DFT (PBE) run on kagome Sn6Mn6Lu finished: magnetic moment per atom = 1.0 μ_B/atom